Calculated properties

With r2SCAN+rVV10, we obtain for Mg and Zr co-doped wurtzite GaN (12.5% and 12.5% of cation sites, respectively) (relaxed lattice parameters and positions (zero stress), one Ga36Mg6Zr6N48 SQS, no configurational averaging) a crystallographic density of 5.600 g/cc, an ω_eff,⊥ of the polar phonons (⊥ c) of 534 cm^-1 and an effective frequency of polar phonons polarised along c of 457 cm^-1.
With r2SCAN+rVV10, we obtain for Ca and Zr co-doped wurtzite GaN (25% and 25% of cation sites, respectively) (relaxed lattice parameters and positions (zero stress), one Ga24Ca12Zr12N48 SQS, no configurational averaging) a crystallographic density of 4.944 g/cc, an ω_eff,⊥ of the polar phonons (⊥ c) of 479 cm^-1 and an effective frequency of polar phonons polarised along c of 401 cm^-1.
Calculations on Mg/Zr co-substituted wurtzite-type AlN with cation fractions x_Mg = 12.5% and x_Zr = 12.5% and the dopants fully segregated to every second cation plane normal to [0001] (no external stress, supercell composition Al36Mg6Zr6N48) with r2SCAN+rVV10 yield a crystallographic density of 3.603 g/cc, an ω_eff,⊥ of the polar phonons (⊥ c) of 612 cm^-1 and an effective frequency of polar phonons polarised along c of 546 cm^-1.
With PBEsol, we obtain for chlorine atoms randomly occupying nitrogen lattice sites in NTi (Fm-3m, #225) (c = 12.0/100 per lattice site, or 24% relative to N sites only) a volumetric mass density of 5.14 g/cc and a volume dilatation referred to a perfect lattice of as many sites (uncertain by no less than 0.5 percentage points) of 15.9 %.
Calculations on site-exchange disorder in Al3Ni (Pnma, #62) (long-range order parameter S = 0.00, with 1 fully ordered and 0 fully disordered) with PBEsol (remark: the lattice partly rebuilt itself on relaxing; a cell changed shape, which a film might not allow) yield a volumetric mass density of 3.93 g/cc and a volume dilatation referred to a perfect lattice of as many sites (uncertain by no less than 0.5 percentage points) of 2.4 %.
Calculations on polar orthorhombic (Pca21) HfO2 with La on 6.25% of the cation sites, compensating vacancies on 1.56% of the O sites and uncompensated vacancies on 1.56% of the O sites (stress-free, one quasi-random Hf30La2O62 cell) with r2SCAN+rVV10 yield a crystallographic density of 10.217 g/cc and an effective polar phonon frequency of 299 cm^-1.
Calculations on tetragonal (P42/nmc) ZrO2 co-doped with 6.25 at.% Y and 6.25 at.% Nb (cation basis) (on a (001) polar-phase template at -2% epitaxial strain, in its own energetically favored orientation, one Zr28Y2Nb2O64 quasirandom configuration) with r2SCAN+rVV10 yield a crystallographic density of 6.109 g/cc and an effective polar phonon frequency of 235 cm^-1.
With r2SCAN+rVV10, we obtain for Zn and Si co-doped wurtzite AlN (8.33% and 8.33% of cation sites, respectively) (relaxed lattice parameters and positions (zero stress), one Al40Zn4Si4N48 SQS, no configurational averaging) a crystallographic density of 3.541 g/cc, an ω_eff,⊥ of the polar phonons (⊥ c) of 658 cm^-1 and an effective frequency of polar phonons polarised along c of 608 cm^-1.
With r2SCAN+rVV10, we obtain for HfO2 with the monoclinic P21/c structure and dual cation substitution by Ca (6.25%) and Mo (6.25%) (relaxed lattice parameters and positions (zero stress), one Hf28Ca2Mo2O64 SQS, no configurational averaging) a crystallographic density of 9.518 g/cc and an effective polar phonon frequency of 332 cm^-1.
Calculations on tetragonal (P42/nmc) ZrO2 doped with Y on 6.25% of the cation sites, with compensating vacancies on 1.56% and uncompensated vacancies on 1.56% of the O sites (relaxed lattice parameters and positions (zero stress), one Zr30Y2O62 SQS, no configurational averaging) with r2SCAN+rVV10 yield a crystallographic density of 6.027 g/cc and an effective polar phonon frequency of 234 cm^-1.
With r2SCAN+rVV10, we obtain for vacancy-compensated N-doped tetragonal HfO2 (P42/nmc), with N on 3.12% of anion sites and vacancies on 1.56% of O sites (pseudomorphic to the polar phase's (111) plane biaxially strained by -2%, adopting its own minimum-energy orientation, Hf32O61N2 cell) (remark: the tetragonal cell is distorted, and is tetragonal only on average) a crystallographic density of 10.516 g/cc and an effective polar phonon frequency of 241 cm^-1.
With rev-vdW-DF2, we obtain for solid Ti(C9H15N2)(C5H4tBu)Cl2 (C9H15N2 has SMILES CC(C)c1cc(C(C)C)[n-]n1) (molecular crystal, space group C2/c, 4 formula units per primitive cell) a dens. of 1.341 g/cc and a length of the crystallographic unique axis of 10.487 Å.